Computed values

formula	symmetry	system	experimental value	theory	computed bandgap energy [eV]
carbon disulfide (CS2)	No. 64	P = 1.5 GPa	-	SOGGA	2.8
V2TaIr	P42/mmc	-	-	HSE06 hybrid DFT	0.0
CrVNb4C2N4	No. 8	(100)-plane biaxial strain: +3%	-	HSE06 hybrid DFT	0.0
kesterite CZTSe	-	sheared by +4.5% between the [110] and [001] axes	unstrained Cu2ZnSnSe4 (I-4): band gap = 1.05 eV (single crystal, electrolyte electroreflectance)	HSE06 hybrid DFT	0.8
AlAgZr2	No. 139	lattice parameters set to Zr2ZnAl values	-	HSE06 hybrid DFT	0.0
Al2CuNiPt	No. 8	-	-	r2SCAN+rVV10	0.0
PbTl2ICl3	No. 8	-	-	HSE06 hybrid DFT	3.6
BTe	No. 42	-	-	rev-vdW-DF2	1.2